Within r2SCAN+rVV10, orthorhombic scandium zirconium nitride Sc4ZrN5 in Immm, No. 71 is found to have a G of 177 GPa and an E of 422 GPa.
trigonal zirconium gold nitride Zr2Au2N in P-3m1, No. 164 was studied in DFT (r2SCAN), where its ΔH_f equals -0.99 eV atom⁻¹.